Calculations on a free-standing ZrO2 slab (parent phase: tetragonal P42/nmc, orientation: (100), cation layers: 16) (indexing cell: 3.6 × 3.6 × 5.2 Å, adsorbates: none) with one-shot HSE06 on r2SCAN+rVV10 orbitals and geometries (remark: this method missed its lab check; the k-mesh can miss a band edge) yield a bulk-referenced ionization potential (average of the two surfaces) of 6.89 eV.
Calculations on a polar o-phase (Pca21) HfO2 (001) film with 6 layers of metal ions and vacuum on both sides (polar c axis, 2 NH3 adsorbed on each surface per 26 Å² cell, surfaces labeled by the as-cut polarization) with r2SCAN+rVV10 (remark: not checked against measurements; the film left that phase as it relaxed, and what it became depends on the search; sensitive to the arrangement of H; the k-mesh can miss a band edge) yield an ionization energy (IE) of the surface toward which the polarization points of 4.34 eV and an IE of the P⁻ face of 4.33 eV.
With HSE06 on r2SCAN+rVV10 geometries, we obtain for a polar o-phase (Pca21) Hf0.5Zr0.5O2 (001) film with 2 layers of metal ions and vacuum on both sides (c is the polar axis, cation planes alternate between Hf and Zr, equilibrium in-plane lattice, areas of the original cut, nothing adsorbed, face names follow the as-cut polarization) (remark: not checked against measurements; the film left that phase as it relaxed, and what it became depends on the search; the k-mesh can miss a band edge) an ionization energy (IE) of the surface toward which the polarization points of 9.44 eV, an IE of the P⁻ face of 9.44 eV, a χ (P⁺ surface) of 2.97 eV, an electron affinity (EA) on the face with negative polarisation charge of 2.97 eV and a calculated VBM–CBM gap (counting any surface states) of 6.47 eV.